crystal & space group & system & functional & theoretical energy band gap [eV] & measured \\
\hline
KF & Fm-3m & - & DFT-PBE & 6.0 & band gap = 10.8 eV \\
Cs2TlScBr6 & Fm-3m, No. 225 & start: r²SCAN & GW (G0W0 from r2SCAN) & 5.4 & - \\
ordered Rb0.25K0.75Cl & Pm-3m, No. 221 & - & DFT-HSE06 & 6.3 & - \\
KSc2InSe4 & P2/m, No. 10 & - & DFT-HSE06 & 1.1 & - \\